Simulation summary

Q: What does r²SCAN give for trigonal BaCu2MgP2 (P-3m1, #164)?
A: The enthalpy of formation is -0.7 eV atom⁻¹.

Task: estimate the r²SCAN+rVV10 result for rhombohedral tetraarsenic triselenide (As4Se3) (R-3m, #166) (remark: doubtful: it includes the strain energy of another functional's geometry).
Answer: enthalpy of formation -0.1 eV atom⁻¹

Task: estimate the r²SCAN+D3(BJ) result for monoclinic AgCsF5 (C2/m, #12).
Answer: enthalpy of formation -1.7 eV atom⁻¹

Q: What does r²SCAN give for cubic AlCu4Pt (F-43m, #216)?
A: The enthalpy of formation is -0.2 eV atom⁻¹.

Task: estimate the PET-OMat-S (machine-learned potential) result for tetragonal CuHfPdSi2 (I-4m2, #119).
Answer: enthalpy of formation -0.6 eV atom⁻¹

Task: estimate the r²SCAN result for rhombohedral F6GeHg (R-3, #148).
Answer: enthalpy of formation -2.3 eV atom⁻¹

Task: estimate the BEEF-vdW result for orthorhombic NiPd2Sc6Zn3 (Cmmm, #65).
Answer: enthalpy of formation -0.6 eV atom⁻¹

Q: What does SCAN give for trigonal Ga3Pd2 (P-3m1, #164) (remark: doubtful: it includes the strain energy of another functional's geometry)?
A: The enthalpy of formation is -0.6 eV atom⁻¹.